Calculated properties

compound & space group & case & method & remark & result \\
\hline
monoclinic Pb$_{5}$Se$_{7}$ & No. 12 & - & DFT (PBEsol) & - & density of electronic states g(E) within roughly 0.4 eV on either side of the Fermi level 0.488 states/eV per atom; isotropic shear modulus μ (Hill approximation) 9.29 GPa; aggregate Young's modulus Y (VRH) 25.77 GPa; polycrystalline Poisson's ratio ν (Hill average) 0.387; polycrystalline longitudinal elastic wave velocity v$_{l}$ 2.530 km s⁻¹; v$_{t}$ (polycrystal) 1.085 km s⁻¹ \\
orthorhombic AsCsLi$_{2}$ & No. 59 & - & DFT (PBEsol) & - & lowest zone-center optical phonon frequency (negative if imaginary) 32.21 cm^-1 \\
monoclinic InPY$_{2}$ & No. 12 & - & PET-OMat-S (machine-learned potential) & - & atomic volume 26.3 Å3/atom \\
cubic AuCuDy$_{2}$ & No. 225 & - & r2SCAN meta-GGA & - & atomic volume 22.1 Å3/atom \\
tetragonal Ga$_{2}$La$_{3}$ & No. 139 & (001)-plane biaxial strain: -1.5% & HSEsol & doubtful: it relaxed to a cell whose proportions differ from the given one's by over 8% & lowest zone-center optical phonon frequency (negative if imaginary) 39.96 cm^-1 \\
tetragonal Ag$_{3}$AuSc$_{4}$ & No. 123 & - & DFT (PBEsol) & - & lowest zone-center optical phonon frequency (negative if imaginary) 53.89 cm^-1; phonon-limited in-plane resistivity ρ$_{ab}$ at room temperature 28.30 micro-ohm cm; c-axis electron-phonon resistivity at room temperature 32.46 micro-ohm cm; electron-phonon mass enhancement parameter λ 0.497; electron mean free path at room temperature 3.692 nm \\
trigonal Ba$_{3}$HfO$_{9}$SnTi & No. 156 & - & DFT (PBEsol) & - & computed band gap 3.05 eV \\
cubic Li$_{3}$Tl & No. 225 & - & SCAN & - & density of electronic states g(E) within roughly 0.2 eV on either side of the Fermi level 0.362 states/eV per atom; ⟨v$_{F}$⟩ 9.046 10⁵ m/s \\
trigonal BaO$_{6}$Ta$_{2}$ & No. 162 & (0001)-plane biaxial strain: +0.8% & DFT (PBEsol) & without LO-TO splitting & highest-frequency Γ mode without LO–TO splitting 752 cm^-1 \\
orthorhombic Ga$_{3}$TiV$_{2}$ & No. 65 & [010] axis strained uniaxially by -1.2% & HSE06 hybrid DFT & - & lowest zone-center optical phonon frequency (negative if imaginary) 175.9 cm^-1 \\
tetragonal AuNaSnZn$_{2}$ & No. 107 & - & r²SCAN+SOC & - & formation energy from the elements -0.17 eV per atom \\
cubic AlPt$_{3}$ & No. 225 & - & DFT (PBEsol) & - & lowest zone-center optical phonon frequency (negative if imaginary) 73.84 cm^-1 \\
orthorhombic Li$_{2}$NbO$_{6}$Ta & No. 38 & (001)-plane biaxial strain: +0.5% & AM05 & - & atomic volume 14.3 Å3/atom \\
L12 Ir$_{3}$Ti & - & - & HSE06 hybrid DFT & without LO-TO splitting & highest-frequency Γ mode without LO–TO splitting 205 cm^-1 \\
rhombohedral AgSbSr$_{2}$ & No. 166 & - & r2SCAN meta-GGA & doubtful: the gap is so narrow that the bands may be inverted & electron band mass 0.16 m_0 \\
cubic Cl$_{3}$PSr$_{3}$ & No. 221 & - & TPSSh & - & computed band gap 2.36 eV \\
NaCuHgSnSe4 & I-4 & +2.4% biaxial strain in the (110) plane & r2SCAN meta-GGA & - & length of lattice vector c 13.03 Å; crystallographic density D$_{x}$ 5.314 g/cm³; mean nearest-neighbour distance 2.548 Å; shortest Hg nearest-neighbour distance 2.725 Å; longest Hg bond length in the first coordination shell 2.735 Å; ε$_{⊥}$ (normal to the (110) plane) -1.910 % \\
hexagonal Ba$_{2}$CuPdSb$_{2}$ & No. 187 & - & HSE06 hybrid DFT & without LO-TO splitting & highest-frequency Γ mode without LO–TO splitting 179 cm^-1 \\
Mg2PbSiP4 & I-4 & - & SCAN0 & - & computed band gap 2.44 eV \\
orthorhombic Ge$_{2}$MoSiTi$_{3}$W$_{2}$ & No. 38 & - & r²SCAN-L & - & formation energy from the elements -0.40 eV per atom \\
Al7P2Bi3Sb2 & R3m & - & r2SCAN meta-GGA & - & formation energy from the elements -0.20 eV per atom \\
SrZn3Si & I4mm & - & HISS & - & computed band gap 0.00 eV \\
trigonal Hg$_{2}$SeTe & No. 156 & - & PET-MAD-S 1.6 (machine-learned potential) & - & formation energy from the elements -0.22 eV per atom \\
rhombohedral AgLiSe$_{6}$Ta$_{2}$ & No. 146 & - & DFT (PBEsol) & - & lowest zone-center optical phonon frequency (negative if imaginary) 42.76 cm^-1 \\
tetragonal CoInSc$_{2}$ & No. 123 & - & DFT (PBEsol) & without LO-TO splitting & highest-frequency Γ mode without LO–TO splitting 260 cm^-1 \\
InNbO4 & Cmcm & - & TASK & - & computed E$_{g}$^dir 5.080 eV \\
monoclinic S$_{6}$SnTi$_{2}$ & No. 12 & - & DFT-LDA & doubtful: it includes the strain energy of another functional's geometry & formation energy from the elements -1.08 eV per atom \\
tetragonal BeHg$_{3}$S$_{4}$ & No. 121 & - & PET-OMat-S (machine-learned potential) & - & atomic volume 23.0 Å3/atom \\
orthorhombic AlIn$_{3}$P$_{2}$Sb$_{2}$ & No. 25 & - & r²SCAN+SOC & - & computed E$_{g}$^dir 0.383 eV \\
orthorhombic GeMo$_{2}$Si & No. 65 & - & DFT (PBEsol) & - & bulk modulus K 200 GPa \\
Sn5GeAs6 & Cm & - & r²SCAN+rVV10 & doubtful: it includes the strain energy of another functional's geometry & formation energy from the elements -0.07 eV per atom \\
monoclinic Br$_{2}$ClY & No. 12 & biaxially strained by +2.25% in the (001) plane, cell otherwise fixed & r²SCAN+D3(BJ) & - & computed E$_{g}$^dir 4.497 eV \\